Mo4S5Se3 in P3m1, (0001) in-plane biaxial strain of -1%
functional: PBE+D3(BJ)
strain normal to the (0001) plane: 0.370 %

GaInS2 in P-6m2, (0001) in-plane biaxial strain of +1.5%
functional: PBE+D3(BJ)
strain normal to the (0001) plane: -0.887 %

Fe5Si3 in P63/mcm, (0001) in-plane biaxial strain of -2.4%
functional: GGA-PBEsol
strain normal to the (0001) plane: 1.563 %

copper aluminum ditelluride (CuAlTe2) in P3m1, (0001) in-plane biaxial strain of +0.5%
functional: GGA-PBEsol
strain normal to the (0001) plane: -0.281 %

MoWN2 in P-6m2, (0001) in-plane biaxial strain of +1.2%
functional: GGA-PBEsol
strain normal to the (0001) plane: -0.673 %

Zr3Hf in P63/mmc, (0001) in-plane biaxial strain of -0.8%
functional: GGA-PBEsol
strain normal to the (0001) plane: 0.641 %

AlGaN2 in P3m1, (0001) in-plane biaxial strain of +4.5%
functional: GGA-PBEsol
strain normal to the (0001) plane: -2.458 %

Nb3CoS6 in P6322, (0001) in-plane biaxial strain of +1.5%
functional: GGA-PBEsol
strain normal to the (0001) plane: -0.830 %

GaIn3Se2S2 in P3m1, (0001) in-plane biaxial strain of -4.5%
functional: PBE+D3(BJ)
strain normal to the (0001) plane: 2.546 %

Co2Ru4WMo in P-6m2, (0001) in-plane biaxial strain of -2%
functional: GGA-PBE
strain normal to the (0001) plane: 1.378 %

titanium disulfide (TiS2) in P-3m1, (0001) in-plane biaxial strain of -3%
functional: PBE+D3(BJ)
strain normal to the (0001) plane: 1.240 %

Zr5C2N3 in R-3m, -3% biaxial strain in the (0001) plane
functional: r²SCAN
strain normal to the (0001) plane: 1.917 %

NbTa3S7Se in P3m1, (0001) in-plane biaxial strain of +1.5%
functional: PBE+D3(BJ)
strain normal to the (0001) plane: -0.780 %

ferroelectric lithium niobate in R3c, (0001) in-plane biaxial strain of +0.75%
functional: GGA-PBE
strain normal to the (0001) plane: -0.406 %

Mo2S2SeTe in P3m1, -0.5% biaxial strain in the (0001) plane
functional: rVV10
strain normal to the (0001) plane: 0.251 %

ReMoS3Se in P3m1, (0001) in-plane biaxial strain of +0.5%
functional: PBE+D3(BJ)
strain normal to the (0001) plane: -0.437 %

W2Ta3C5 in R-3m, (0001) in-plane biaxial strain of -1.5%
functional: r²SCAN
strain normal to the (0001) plane: 1.148 %

wurtzite InN in P63mc, -1.2% biaxial strain in the (0001) plane
functional: GGA-PBE
strain normal to the (0001) plane: 0.867 %

ScAlO3 in R3c, +3% biaxial strain in the (0001) plane
functional: GGA-PBE
strain normal to the (0001) plane: -2.045 %

W4S5Se3 in P3m1, -1% biaxial strain in the (0001) plane
functional: PBE+D3(BJ)
strain normal to the (0001) plane: 0.351 %

WTaSi2C4 in P3m1, (0001) in-plane biaxial strain of -0.8%
functional: r²SCAN
strain normal to the (0001) plane: 0.455 %

BiGaCu6 in P-6m2, (0001) in-plane biaxial strain of +1%
functional: GGA-PBE
strain normal to the (0001) plane: -1.037 %

TaNbC2 in P-6, +0.8% biaxial strain in the (0001) plane
functional: r²SCAN
strain normal to the (0001) plane: -0.672 %

silicon diselenide (SiSe2) in P3121, (0001) in-plane biaxial strain of -1%
functional: GGA-PBEsol
strain normal to the (0001) plane: 0.196 %

TiAgSc2N4 in P-6m2, (0001) in-plane biaxial strain of -0.5%
functional: GGA-PBEsol
strain normal to the (0001) plane: 0.389 %

diplatinum silicide (Pt2Si) in P-62m, (0001) in-plane biaxial strain of -3%
functional: GGA-PBEsol
strain normal to the (0001) plane: 4.870 %

MoWSe4 in P-6m2, (0001) in-plane biaxial strain of +1%
functional: r²SCAN+D3(BJ)
strain normal to the (0001) plane: -0.459 %

Al2Hf4CN in P-3m1, (0001) in-plane biaxial strain of +1.5%
functional: GGA-PBEsol
strain normal to the (0001) plane: -1.144 %

TiTa2Nb3N6 in P3m1, +1.6% biaxial strain in the (0001) plane
functional: r²SCAN
strain normal to the (0001) plane: -0.495 %

TiPS3 in R-3, (0001) in-plane biaxial strain of -2%
functional: PBE+D3(BJ)
strain normal to the (0001) plane: 1.751 %

4H-SiC in P63mc, +4.5% biaxial strain in the (0001) plane
functional: GGA-PBE
strain normal to the (0001) plane: -0.757 %

Al3In4P3As4 in R3m, (0001) in-plane biaxial strain of +0.5%
functional: GGA-PBEsol
strain normal to the (0001) plane: -0.286 %